Computed values

[GFN1-xTB (tight binding)] Ge5C3 in I-42m, No. 121: bulk modulus K = 122 GPa